| formula | symmetry | system | method | result |
|---|---|---|---|---|
| In4Se3S | R3m | at 0.5 GPa | rVV10 | lowest optical phonon at the zone centre (negative if imaginary) 21.80 cm⁻¹ |
| ordered AlAs0.2Sb0.8 | R3m, no. 160 | at 6 GPa | HSE06 | lowest optical phonon at the zone centre (negative if imaginary) 37.68 cm⁻¹ |
| δ-GaSe | - | -2% uniaxial strain along [1-100] | r2SCAN+D3(BJ) | lowest optical phonon at the zone centre (negative if imaginary) 12.14 cm⁻¹ |
| AlSiTe3 | C2/m, no. 12 | +0.5% biaxial strain in the (001) plane | r2SCAN+rVV10 | lowest optical phonon at the zone centre (negative if imaginary) 67.11 cm⁻¹ |
| PbCrF6 | R-3, no. 148 | - | PBEsol | lowest optical phonon at the zone centre (negative if imaginary) 86.70 cm⁻¹ |
| WO3 | P-421m, no. 113 | +1.5% biaxial strain in the (001) plane, other dimensions held | PBEsol | lowest optical phonon at the zone centre (negative if imaginary) 67.04 cm⁻¹ |
| Ni4Ag | R-3m, no. 166 | on the lattice of Pd4Ag | PET-OMat-S (machine-learned potential) | lowest optical phonon at the zone centre (negative if imaginary) -41.24 cm⁻¹ |
| MgIn2GeN4 | I-42m, no. 121 | -1% biaxial strain in the (100) plane | r²SCAN | lowest optical phonon at the zone centre (negative if imaginary) 143.3 cm⁻¹ |
| CoPt8 | I4/mmm | - | PET-OMat-S (machine-learned potential) | lowest optical phonon at the zone centre (negative if imaginary) 86.01 cm⁻¹ |
| CTe2 | Ibam | - | rVV10 | lowest optical phonon at the zone centre (negative if imaginary) 40.91 cm⁻¹ |
| YCd2PO6 | R-3, no. 148 | - | PBEsol | lowest optical phonon at the zone centre (negative if imaginary) 63.38 cm⁻¹; mean electronic relative permittivity 4.770; long-wavelength refractive index (mean over directions) 2.184; birefringence (extraordinary less ordinary index) -0.062 |
| La2InTe | Cmcm | - | PET-MAD-S 1.6 (machine-learned potential) | lowest optical phonon at the zone centre (negative if imaginary) 37.19 cm⁻¹ |
| TaSe2 | R-3m, no. 166 | +3% biaxial strain in the (0001) plane | r2SCAN+D3(BJ) | lowest optical phonon at the zone centre (negative if imaginary) 142.4 cm⁻¹ |
| Na2BiInS4 | P2/m | on the lattice of Na2BiInSe4 | r²SCAN | lowest optical phonon at the zone centre (negative if imaginary) 48.59 cm⁻¹ |
| InGaPSb | Pmm2 | +1.5% uniaxial strain along [100] | HSE06 | lowest optical phonon at the zone centre (negative if imaginary) 36.97 cm⁻¹ |
| cubic Laves phase TiCo2 | - | - | SG4 | lowest optical phonon at the zone centre (negative if imaginary) 12.98 cm⁻¹ |